With DFT-HSE06, we obtain for Lu on Hf's site next to Nb on Hf's site in monoclinic HfO2 (space group P21/c) (charge -1, spin 1/2, about C1 symmetry, nucleus: O with 3 Hf at 2.11 to 2.27 Å and 1 Nb at 2.21 Å, 2.21 Å from the atom with the most spin) an isotropic ¹⁷O hyperfine coupling a of 0.60 MHz, an axial ¹⁷O hyperfine coupling b (A∥ = a + 2b) of -3.27 MHz, a quadrupole coupling eQVzz/h of ¹⁷O of 1.11 MHz, a field-gradient asymmetry η of 0.89, a net spin on the atom (in its Voronoi cell) of 0.029 electrons and a net p spin on the atom (in its PAW sphere) of 0.006 electrons. Calculations on a surface O atom (bonded to H and Si, and to Si of the adsorbate; donating an H bond to O; 0.1 Å above the adsorbate-free surface's top heavy atom) beside intact adsorbed SiCl2 on α-quartz SiO2(0001) with 9.7 geminal silanols per nm² (coverage 0.70 per nm²) with r2SCAN on r2SCAN+rVV10 geometries yield a Bader charge of O (ground state) of -1.55 e and a Bader charge of O (with the core hole, counting its charge) of -0.96 e. Calculations on Mg_{Al}–N_{O} in sapphire (alumina) (in its lowest form at each charge) with DFT-r2SCAN (remark: not checked against measurements) yield a transition level above valence band (+1/0) of 0.58 eV, a pressure coefficient of the transition level's height above the valence band (+1/0) of -9 meV/GPa and a pressure coefficient of the transition level's depth below the conduction band (+1/0) of 59 meV/GPa.